Computed values

Task: estimate the HSE06 on r2SCAN geometries result for an In atom (bonded to 6 O; 2.72 Å from the defect) at interstitial H (charge +1; as a hydroxyl; nearest metals Ga at 2.4 Å, In at 2.7 Å, Ga at 2.8 Å, Zn at 2.9 Å and Ga at 2.9 Å) in reduced-density amorphous InGaZnO4 (ρ = 5.53 g cm⁻³) (remark: such values missed their lab check, which had only other elements; a learned potential made the glass; the sign means little, as η is near 1).
Answer: quadrupole coupling C_Q of ¹¹⁵In 143 MHz